crystal  symmetry  functional  result
Cu₆GaGe  Pmm2, no. 25  r2SCAN  reflectance (450 nm) 56 %; reflectance (550 nm) 42 %; reflectance (633 nm) 67 %; reflectance (650 nm) 71 %
MgHf(SO₄)₃  R3c, no. 161  r2SCAN  mean Bader basin volume (Mg) 4.6 Å³; mean Bader basin volume (Hf) 10.0 Å³; mean Bader basin volume (S) 3.4 Å³; mean Bader basin volume (O) 16.5 Å³
Sc₂MgZn₁₆  R3m, no. 160  r2SCAN  mean interband ε2 from 800 to 2500 nm 49
Li₂Ag₂HgF₆  C2/m, no. 12  HSE06  calculated least direct gap 2.59 eV; calculated band gap with spin-orbit coupling 2.46 eV; calculated least direct gap with spin-orbit coupling 2.53 eV
Sr₄Ta₂O₉  P6₃/m, no. 176  r2SCAN shifted to the HSE06 gap  onset of direct absorption at 1 per μm 6.12 eV; calculated onset above band gap 0.22 eV; onset of direct absorption at 10 per μm 6.53 eV; direct absorption at 589 nm 0.00 per μm; efficiency of an ideal solar cell 0.5 μm thick by direct absorption 0.0 %
NaHg₂TcO₄  I4̄m2, no. 119  r2SCAN+rVV10  formation energy -1.2 eV/atom
LaCu3P2  C2/m  r2SCAN  bulk modulus 89 GPa
Y₇In  Fm3̄m, no. 225  r2SCAN  permittivity at 633 nm (ε1) -8.3; permittivity at 633 nm (ε2) 11
Y2IrPtIn4  Amm2  r2SCAN  interband ε2 (3 eV) 14; interband ε2 (5 eV) 7.9
FeC₆H₂O₄N₂·2H₂O  P1̄, no. 2  r2SCAN+rVV10  calculated band gap 0.3 eV
HfRhPdZn  I-4m2  r2SCAN  colour CIELAB (L*) 75; colour CIELAB (a*) 3; colour CIELAB (b*) 1; colour CIELAB (C*) 3
RbSn2(AsO4)3  R-3c  r2SCAN  electron density of states mass 0.35 m_e; effective density of conduction states at 300 K 5.1e+18 per cm³; distance to the next conduction band 1.90 eV; hole mass 5.2 m_e; hole density of states mass 4.7 m_e; effective density of valence states at 300 K 2.5e+20 per cm³